DFT results

Calculations on Mo(NMe2)4 adsorbed on α-cristobalite SiO2(101) with 2.4 OSiMe3 and 2.4 OH per nm² (molecular adsorbate, areal density 0.61 nm⁻²) with r2SCAN+rVV10 (remark: one of several forms of this termination) yield a minimum non-bonding separation of adsorbate N from surface H of 2.41 Å and a largest Mo-N bond length change, adsorbed minus free molecule of 0.010 Å.

Calculations on MeNH2 adsorbed on Si(111), with one H on each top Si atom (molecular adsorbate, areal density 0.87 nm⁻²) with r2SCAN+rVV10 yield a minimum non-bonding separation of adsorbate N from surface H of 2.64 Å, a largest C-H bond length change, adsorbed minus free molecule of -0.007 Å, a largest N-H bond length change, adsorbed minus free molecule of 0.002 Å and a largest C-N bond length change, adsorbed minus free molecule of -0.001 Å.